orthorhombic Ta4W3Ir (space group Pmmm, no. 47) by DFT-r2SCAN → lattice parameter a 3.235 angstrom, b-axis length 4.540 angstrom, lattice parameter c 9.050 angstrom
chalcopyrite ZnSiAs2, niobium replacing zinc (NbZn), on 1 of 10 sublattice sites by DFT-r2SCAN → M_tot per cell 1 Bohr magnetons, maximum local spin moment 0.631 Bohr magnetons
orthorhombic Nb8Pt (space group Fmmm, no. 69) by SCAN+rVV10 → electronic density of states near the Fermi level (within about 0.4 eV) 0.844 states/eV per atom
rhombohedral NaAgF6 (space group R-3, no. 148), potassium replacing sodium (KNa), on 1 of 4 sublattice sites by PET-OMat-S (machine-learned potential) → substitution energy -0.31 eV
cubic TaW(110) surface (space group Fd-3m, no. 227), film 4.5 angstroms in thickness by DFT-PBEsol → work function 4.65 eV
AlB2-type TaB2 (space group P6/mmm, no. 191), yttrium replacing tantalum (YTa), doped with 12.5% yttrium by optB88-vdW → electronic density of states near the Fermi level (within about 0.4 eV) 0.312 states/eV per atom
orthorhombic NbCoCu (space group Amm2, no. 38), iridium replacing cobalt (IrCo) (6-fold site), on 1 of 12 sublattice sites by DFT-HSE06 → electronic density of states near the Fermi level (within about 0.4 eV) 0.553 states/eV per atom, spin polarization near E_F -13.46 %, M_tot per cell 30.8 Bohr magnetons, maximum local spin moment 2.177 Bohr magnetons
tetragonal NbPd14Zn (space group P4/mmm, no. 123), neutral palladium vacancy (VPd) (site 4 of 5), 32-atom simulation cell, with respect to the elemental phases by vdW-DF3-opt2 (remark: doubtful: it includes the strain energy of another functional's geometry) → formation energy 1.36 eV